{"compound": "marcasite-type osmium diphosphide", "space_group": "Pnnm, No. 58", "system": "neutral Os_P center, 24-atom cell", "method": "DFT (PBE)", "avg. 1NN radial relaxation around the defect (+ outward, − inward) [Å]": 0.074, "maximum host-atom displacement [Å]": 0.156}
{"compound": "tetragonal bismuth oxyselenide", "space_group": "I4/mmm, No. 139", "system": "(101) face, 11.2 Å film", "measured": "Bi2O2Se (I4/mmm): ionisation energy 5.1 eV (n-type, valence band level)", "method": "DFT (PBE)", "ionization potential [eV]": 4.56}
{"compound": "Cd5SSe2Te2", "space_group": "R3m", "system": "(11-20) surface, 8.9 Å film", "method": "DFT (PBE)", "CBM depth below vacuum [eV]": 4.24}
{"compound": "monoclinic SnSi4", "space_group": "Cm, No. 8", "system": "neutral Sn_i center, 30-atom cell", "method": "DFT (PBE)", "theoretical energy gap between occupied and unoccupied states [eV]": 0.000}
{"compound": "monoclinic Mg2GeSiN4", "space_group": "Pc, No. 7", "method": "DFT (PBEsol)", "formation energy [eV atom⁻¹]": -0.97}
{"compound": "cubic Li15Si4", "space_group": "I-43d, No. 220", "method": "PBE+D4", "remark": "doubtful", "D(E) averaged from about 0.4 eV below to about 0.4 eV above EF [states/eV per atom]": 0.245}
{"compound": "rhombohedral Y3InN4", "space_group": "R-3m, No. 166", "system": "under +1.2% of biaxial strain in the (0001) plane ({111} on the underlying cubic axes)", "method": "DFT (PBE)", "theoretical maximum bandgap in the neighbourhood of the Fermi energy [eV]": 0.987, "theoretical energy gap between occupied and unoccupied states [eV]": 0.987}
{"compound": "Mo2S3Se", "space_group": "C2/m", "system": "sheet, 1 layer", "method": "PET-OMat-S+D3(BJ) (machine-learned potential)", "energy of cleavage [J/m2]": 0.50}
{"compound": "monoclinic HfGeZrTiO8", "space_group": "Pm, No. 6", "method": "DFT (PBEsol)", "volume per atom [Å3/atom]": 11.3}
{"compound": "cubic Te3Se", "space_group": "Im-3m, No. 229", "method": "PBE+D3", "remark": "doubtful", "enthalpy of mixing ΔH_mix with respect to pure Pm-3m tellurium and Pm-3m selenium [meV/atom]": 4.106}
{"compound": "rhombohedral Mg2Zn5O7", "space_group": "R3m, No. 160", "system": "Cu_Zn center (site 5 of 5), 1 in 15", "method": "DFT (PBE)", "total spin moment per cell [Bohr magnetons]": 1, "max. atomic spin moment ms [Bohr magnetons]": 0.553}
{"compound": "hexagonal NbMoSe4", "space_group": "P-6m2, No. 187", "system": "neutral Mo_Nb center, 24-atom cell", "method": "r2SCAN+D3(BJ)", "avg. 1NN radial relaxation around the defect (+ outward, − inward) [Å]": -0.039, "maximum host-atom displacement [Å]": 0.082}
{"compound": "Ti2Pt2GeSi", "space_group": "R3m", "method": "r2SCAN+rVV10+SOC", "remark": "doubtful: it includes the strain energy of another functional's geometry", "formation energy [eV atom⁻¹]": -1.00}
{"compound": "orthorhombic FeCoP", "space_group": "Pnma, No. 62", "system": "(001) face, 9.7 Å film", "method": "PET-OMat-S (machine-learned potential)", "surface energy per unit area [J/m2]": 1.97}
{"compound": "tetragonal Pd5InAs", "space_group": "P4/mmm, No. 123", "method": "WC", "D(E) averaged from about 0.4 eV below to about 0.4 eV above EF [states/eV per atom]": 0.238}
{"compound": "orthorhombic tin monoxide", "space_group": "Pmn21, No. 31", "system": "free-standing 2D crystal, 2 layers", "measured": "SnO (P4/nmm): electron affinity 3.8 eV (printed film about 4 nm thick, UPS)", "method": "optB86b-vdW", "CBM depth below vacuum [eV]": 3.28}
{"compound": "trigonal Ge3Si", "space_group": "P3m1, No. 156", "system": "Sb_Ge center (site 6 of 9), 1 in 27", "method": "r2SCAN meta-GGA", "energy of substitution [eV]": 1.01}
{"compound": "BiSb5Te9", "space_group": "P1", "system": "neutral Bi-on-Sb antisite (site 4 of 5), 30-atom cell", "method": "HSE06 hybrid DFT", "theoretical maximum bandgap in the neighbourhood of the Fermi energy [eV]": 0.561, "theoretical energy gap between occupied and unoccupied states [eV]": 0.561}
{"compound": "alpha-copper metavanadate", "system": "(100) face, 6.7 Å film", "method": "vdW-DF-C09", "remark": "doubtful", "magnetization M [μB/atom]": 0.06}
{"compound": "wurtzite SiGe", "system": "(10-10) face, 10.2 Å film, hydrogen-capped", "method": "DFT (PBE)", "CBM depth below vacuum [eV]": 3.59}
{"compound": "In2PAs", "space_group": "P-4m2", "system": "neutral P vacancy, 32-atom cell, from the pure elements", "method": "PET-OMat-S (machine-learned potential)", "E_f [eV]": 2.15}
{"compound": "Bi2Sb2Se3TeS2", "space_group": "Pm", "method": "PBE+D3(BJ)", "volume per atom [Å3/atom]": 27.3}
{"compound": "tetragonal Li2MgBi", "space_group": "P4/mmm, No. 123", "system": "In_Bi center, 1 in 8", "method": "DFT (PBE)", "remark": "doubtful", "energy of substitution [eV]": 0.89}
{"compound": "MoGeSi", "space_group": "I4mm", "system": "neutral C interstitial, 27-atom cell, from the pure elements", "method": "PET-OMAD-S (machine-learned potential)", "E_f [eV]": 3.80}